First-principles data

Compound  Symmetry  Case  Method  Average volume per atom [Å³ per atom]
Sc6Ga2N  Fm-3m  -  DFT (PBEsol)  18
Al3NbO7  Cmcm  -  r2SCAN meta-GGA  12
Pd3Au  I4/mmm  -2.25% biaxial strain in the (100) plane  optB88-vdW  16
MgAg2PbSe4  I-42m  -  DFT (PBEsol)  28
Ta3TiV2C6  P3m1  -  HSE06 hybrid DFT  10
Ga3NPSb  P3m1  at 2 GPa  DFT (PBEsol)  19
La2Sc2Si2N  I4/mmm  -  r2SCAN meta-GGA  22
ScCuSi  P63/mmc  +1.6% biaxial strain in the (0001) plane  DFT (PBEsol)  16